{"compound": "CaSi", "system": "thin film exposing the (100) face, about 11 Å thick, with Sr for the outermost Ca", "method": "LDA", "average DOS within approximately ±0.2 eV of the Fermi level [states/eV per atom]": 0.530}
{"compound": "TiVS2", "system": "thin film exposing the (010) face, about 12 Å thick (on the ordered crystal's own axes)", "method": "LDA (VWN)", "average DOS within approximately ±0.2 eV of the Fermi level [states/eV per atom]": 0.660}
{"compound": "CuAl3", "space_group": "Pm-3m", "system": "(111) surface, 11.4 Å film", "method": "r2SCAN", "remark": "doubtful", "average DOS within approximately ±0.2 eV of the Fermi level [states/eV per atom]": 0.357}
{"compound": "alpha-MoSi2", "space_group": "I4/mmm", "system": "(001) face, 15.7 Å film", "method": "PBEsol", "average DOS within approximately ±0.2 eV of the Fermi level [states/eV per atom]": 0.253}
{"compound": "WSi2", "system": "thin film exposing the (110) face, about 11 Å thick", "method": "PBE", "average DOS within approximately ±0.2 eV of the Fermi level [states/eV per atom]": 0.474}
{"compound": "C40 NbSi2", "space_group": "P6222", "system": "(0001) surface, 4.4 Å film", "method": "PW91", "average DOS within approximately ±0.2 eV of the Fermi level [states/eV per atom]": 0.555}
{"compound": "CaLi2", "space_group": "I4/mmm", "system": "(100) face, 9.5 Å film", "method": "PBEsol", "average DOS within approximately ±0.2 eV of the Fermi level [states/eV per atom]": 0.828}
{"compound": "Ta2Mo2AsP3", "space_group": "Cm", "system": "(010) surface, 6.6 Å film", "method": "PBEsol", "average DOS within approximately ±0.2 eV of the Fermi level [states/eV per atom]": 0.571}
{"compound": "Nb2AsP", "space_group": "Imm2", "system": "(010) surface, 5.1 Å film", "method": "PBE", "average DOS within approximately ±0.2 eV of the Fermi level [states/eV per atom]": 0.873}
{"compound": "CuSn4", "space_group": "Ccce", "system": "(110) face, 8.5 Å film", "method": "PBE", "average DOS within approximately ±0.2 eV of the Fermi level [states/eV per atom]": 0.433}
{"compound": "In4GaAs2Bi3", "space_group": "I-4m2", "method": "PBE", "remark": "doubtful", "average DOS within approximately ±0.2 eV of the Fermi level [states/eV per atom]": 0.131}
{"compound": "L12 MnZn3", "system": "(111) face, 8.8 Å film", "method": "PBE", "remark": "not the ground state", "average DOS within approximately ±0.2 eV of the Fermi level [states/eV per atom]": 0.569, "largest local magnetic moment (spin contribution) [μ_B]": 3.622}
{"compound": "In", "space_group": "Im-3m", "system": "(110) surface, 7.9 Å film", "method": "LDA", "average DOS within approximately ±0.2 eV of the Fermi level [states/eV per atom]": 0.510}
{"compound": "CrO2", "system": "thin film exposing the (100) face, about 9 Å thick", "method": "PBE", "average DOS within approximately ±0.2 eV of the Fermi level [states/eV per atom]": 0.367, "spin polarisation near the Fermi level [%]": 99.99, "largest local magnetic moment (spin contribution) [μ_B]": 2.225}
{"compound": "ReCoB", "system": "thin film exposing the (100) face, about 8 Å thick, with Pd for the outermost Co", "method": "PBEsol", "average DOS within approximately ±0.2 eV of the Fermi level [states/eV per atom]": 0.661}
{"compound": "Sr3CrN3", "space_group": "P63/m", "system": "(0001) surface, 13.1 Å film", "method": "PBEsol", "remark": "doubtful", "average DOS within approximately ±0.2 eV of the Fermi level [states/eV per atom]": 0.226}
{"compound": "LiGeSi", "space_group": "R3m", "system": "(11-20) face, 7.7 Å film", "method": "RPBE+D3", "average DOS within approximately ±0.2 eV of the Fermi level [states/eV per atom]": 0.208}
{"compound": "ZrWC", "space_group": "P3m1", "method": "LDA", "average DOS within approximately ±0.2 eV of the Fermi level [states/eV per atom]": 0.578, "average v_F [10⁵ m/s]": 2.087}
{"compound": "Zr2Ni", "space_group": "I4/mcm", "system": "(101) surface, 4.0 Å film", "method": "PBEsol", "average DOS within approximately ±0.2 eV of the Fermi level [states/eV per atom]": 1.206}
{"compound": "Al2Cu", "space_group": "C2/m", "system": "(100) face, 20.1 Å film", "method": "PBE", "average DOS within approximately ±0.2 eV of the Fermi level [states/eV per atom]": 0.336}
{"compound": "LiFeP", "space_group": "P4/nmm", "system": "(100) surface, 7.4 Å film", "method": "PBE", "remark": "doubtful", "average DOS within approximately ±0.2 eV of the Fermi level [states/eV per atom]": 0.797}
{"compound": "NbAlN2", "space_group": "P-3m1", "system": "(11-20) face, 4.3 Å film", "method": "PBEsol", "average DOS within approximately ±0.2 eV of the Fermi level [states/eV per atom]": 0.415}
{"compound": "IrCo6", "space_group": "C2/m", "system": "(100) face, 4.1 Å film", "method": "PBEsol", "average DOS within approximately ±0.2 eV of the Fermi level [states/eV per atom]": 1.050, "spin polarisation near the Fermi level [%]": -55.02, "largest local magnetic moment (spin contribution) [μ_B]": 1.733}
{"compound": "NbWS4", "space_group": "Pmmn", "system": "2D sheet, 2 layers", "method": "PBE", "average DOS within approximately ±0.2 eV of the Fermi level [states/eV per atom]": 0.453}